Calculated properties

[r2SCAN] MgZnO2 (Pmc21) with 6.25% of the Mg sites occupied by Si (1.3×10²¹ cm⁻³), ordered alloy, neutral dopants in a periodic supercell, undoped r2SCAN lattice parameters (remark: not checked against measurements): change in the Fermi level's height above the CBM on including SOC (rigid bands of the undoped host filled with as many electrons) = -0.001 eV
[r2SCAN] heavily doped GaSb (F-43m) with 1.56% substitution of Ga by Ge ([Ge] = 2.7×10²⁰ cm⁻³), r2SCAN+rVV10-optimized lattice of the undoped material, ordered uncharged dopants (remark: not checked against measurements): change in the Fermi level's height above the CBM on including SOC (rigid bands of the undoped host filled with as many electrons) = -0.004 eV
[r2SCAN] SiGe (F-43m) with V on 6.25% of the Si sites (1.5×10²¹ cm⁻³), ordered alloy, periodic array of neutral dopants, at the undoped r2SCAN lattice (remark: not checked against measurements): change in the hole Fermi energy due to spin-orbit coupling (measured down from the valence band edge, rigid-band undoped host, same hole count) = 0.056 eV
[r2SCAN] GaSb (F-43m) with Be on 1.56% of the Ga sites (2.7×10²⁰ cm⁻³), periodic array of neutral dopants, at the undoped r2SCAN+rVV10 lattice (remark: not checked against measurements): change in the hole Fermi energy due to spin-orbit coupling (measured down from the valence band edge, rigid-band undoped host, same hole count) = 0.139 eV
[r2SCAN on r2SCAN+rVV10 geometries] Te-site-doped 2H-MoTe2 (P63/mmc) with an atomic ratio As/(Te + As) of 1% (2.6×10²⁰ cm⁻³), layered bulk crystal, periodically repeated neutral dopants, lattice parameters fixed at the undoped r2SCAN+rVV10 values (remark: not checked against measurements): change in the hole Fermi energy due to spin-orbit coupling (measured down from the valence band edge, rigid-band undoped host, same hole count) = -0.013 eV
[r2SCAN] wurtzite CdSe (P63mc) with an In-for-Cd substitution level of 2.78%, 4.9×10²⁰ per cm³, r2SCAN+rVV10-optimized lattice of the undoped material, ordered uncharged dopants (remark: not checked against measurements): change in the Fermi level's height above the CBM on including SOC (rigid bands of the undoped host filled with as many electrons) = 0.002 eV
[r2SCAN] ZnTe (F-43m) with 6.25% of the Zn atoms replaced by Al (1.1×10²¹ cm⁻³), r2SCAN+rVV10-optimized lattice of the undoped material, ordered uncharged dopants (remark: not checked against measurements): change in the Fermi level's height above the CBM on including SOC (rigid bands of the undoped host filled with as many electrons) = -0.004 eV
[r2SCAN] InAs (F-43m) with Ca on 3.12% of the In sites (5.6×10²⁰ cm⁻³), periodic array of neutral dopants, at the undoped r2SCAN+rVV10 lattice (remark: not checked against measurements): change in the hole Fermi energy due to spin-orbit coupling (measured down from the valence band edge, rigid-band undoped host, same hole count) = 0.095 eV
[r2SCAN] P-4m2 phase of InAlP2 with beryllium substituted for 6.25% of its aluminum atoms (6.8×10²⁰ dopants per cm³), ordered alloy, neutral dopants in a periodic supercell, undoped r2SCAN lattice parameters (remark: not checked against measurements): change in the hole Fermi energy due to spin-orbit coupling (measured down from the valence band edge, rigid-band undoped host, same hole count) = 0.025 eV
[r2SCAN] P-4m2 phase of Si3Ge with thallium substituted for 6.25% of its germanium atoms (7.5×10²⁰ dopants per cm³), ordered alloy, neutral dopants in a periodic supercell, undoped r2SCAN lattice parameters (remark: not checked against measurements): change in the hole Fermi energy due to spin-orbit coupling (measured down from the valence band edge, rigid-band undoped host, same hole count) = 0.036 eV
[r2SCAN] heavily doped InSb (F-43m) with 6.25% substitution of Sb by S ([S] = 9.0×10²⁰ cm⁻³), r2SCAN+rVV10-optimized lattice of the undoped material, ordered uncharged dopants (remark: not checked against measurements): change in the Fermi level's height above the CBM on including SOC (rigid bands of the undoped host filled with as many electrons) = -0.127 eV
[r2SCAN] cubic ZnS (F-43m) containing 8.0×10²⁰ cm⁻³ substitutional I on S sites (3.12% site fraction), periodically doped with neutral impurities, r2SCAN cell parameters from before doping (remark: not checked against measurements): change in the Fermi level's height above the CBM on including SOC (rigid bands of the undoped host filled with as many electrons) = -0.001 eV